La2NiAu (Pmn21); r2SCAN; unsigned quadrupole coupling constant (QCC) of Au: 303 MHz; highest nuclear quadrupole resonance frequency of gold: 156 MHz
Ti2IrPtCu2In2 (P-4m2); r2SCAN; unsigned quadrupole coupling constant (QCC) of Ir: 21.4 MHz; highest nuclear quadrupole resonance frequency of iridium: 10.7 MHz; V_zz(Pt): -1.08 ×10²¹ V/m²; η_Q(Pt): 0.00